Ca2TeF2 (space group P-3m1) | HSE06 hybrid DFT | lattice constant a: 4.176 Å | lattice constant c: 6.979 Å | density: 3.873 g/cm³ | mean distance to the nearest neighbour: 2.441 Å | shortest distance from F to its first shell of neighbours: 2.273 Å | longest distance from F to its first shell of neighbours: 2.533 Å
ScLuSe2 (space group P-3m1) | DFT-LDA | density of states within about 0.4 eV of the Fermi level: 0.416 states/eV per atom
NaScTe2 (space group P63/mmc) | DFT (PBEsol) | density: 4.709 g/cm³ | mean distance to the nearest neighbour: 2.992 Å | lattice constant a: 4.163 Å | lattice constant c: 15.19 Å | mean distance from the Te site to its 6 nearest neighbours: 3.069 Å
Bi2LiK2Rb3 (space group R-3m) | DFT (PBEsol) (remark: without LO-TO splitting) | highest zone-center phonon frequency: 422 cm-1